Calculated properties

Formula; System; Method; Wiberg bond order from silver to the ligand's sulfuryl O
aqueous [Ag(SO4)2]³⁻; "linear, singlet, ligand bound by 2 sulfuryl O; ligand, in any protonation state: sulfate"; ωB97M-V/SMD//B3LYP-D4 with no outer waters; 0.23